* amorphous SiO2 with 4.1 OH/nm², tetrakis(ethylmethylamido)hafnium adsorbed on a full inhibitor layer of (dimethylamino)trimethylsilane (bound by SiMe3(NMe2) + H* → SiC3H9* + C2H7N; 2.8 per nm²), less one molecule per cell,, cell footprint 1.45 nm²: ωB97M-V//r2SCAN+rVV10 (remark: not checked against measurements; one patch of a glass that a learned potential made; the slab has a lower form) molecular adsorption energy (negative if bound) -0.94 eV